Computed values

formula  space group  functional  remark  total magnetic moment per atom [Bohr magnetons per atom]
Li2RhP  P63/mmc  DFT-r2SCAN  -  0.00
tetragonal Cs3Rb2Br2Cl3  No. 123  r2SCAN+rVV10  -  0.00
Ti3Fe9Ge4  Pm-3m  DFT-r2SCAN  -  0.13
tetragonal BaPbF4  No. 129  rev-vdW-DF2  -  0.00
orthorhombic Sc2Se3 (scandium(III) selenide)  No. 70  r2SCAN+rVV10  -  0.00
rhombohedral Cs2CoPdF6  No. 166  r2SCAN+U  -  0.20
monoclinic SiH2IF  No. 11  r2SCAN+D4  -  0.00
orthorhombic FeCo2NiB4  No. 25  DFT-r2SCAN  -  0.13
orthorhombic Pb2MgWO6 (lead magnesium tungstate)  No. 58  DFT-r2SCAN  -  0.00
orthorhombic K2PtBr5  No. 63  r2SCAN+rVV10  -  0.00
monoclinic Fe2SeS3  No. 7  DFT-r2SCAN  -  0.00
monoclinic FeOsTe4  No. 10  DFT-r2SCAN  -  0.00
tetragonal LuOsBeSi2  No. 119  DFT-PBE  -  0.00
tetragonal La2Mn2Si2N  No. 137  DFT-r2SCAN  -  0.00
monoclinic BaZnOTe  No. 11  HSEsol  -  0.00
tetragonal Tl2CdCl4  No. 123  r2SCAN+rVV10  -  0.00
hexagonal BiPd4Te3  No. 187  DFT-r2SCAN  -  0.00
monoclinic K2MgHfS4  No. 10  r2SCAN+rVV10  -  0.00
tetragonal Gd2AgAu2  No. 107  DFT-r2SCAN  -  0.00
monoclinic NaNiFeO3  No. 11  r2SCAN+U  the magnetic order is undecided  0.00
monoclinic K3Na2Mn5O10  No. 11  r2SCAN+U+rVV10  -  0.00
monoclinic Mn2O4H  No. 10  r2SCAN+U  -  0.00
orthorhombic Ra2PtI2  No. 62  r2SCAN+rVV10  -  0.00
monoclinic AgBiSnSe3  No. 12  DFT-r2SCAN  -  0.00